First-principles data

With ωB97X-D3(BJ), we obtain for the transition state of the gas-phase oxidative addition RhCp(CO) + CH3OH → RhH(CH3O)Cp(CO) (S = 0 pathway) an imag. freq. (abs. value) of 1159 cm-1 and a q$_{Hirshfeld}$ (first reactant fragment) of 0.20 e.
Calculations on the transition state of the gas-phase reaction Hf(CH3O)(MeCp)2(CH3) + cyclo[NHSiH2NHSiH2] → Hf(NHSiH2NHSiH2OCH3)(MeCp)2(CH3) (singlet path, step 1 of 2; second reactant: a molecular model of a silazane ring of two Si; surface modeled: silicon nitride) with ωB97X-D3(BJ) yield an imag. freq. (abs. value) of 54 cm-1 and a q$_{Hirshfeld}$ (first reactant fragment) of 0.17 e.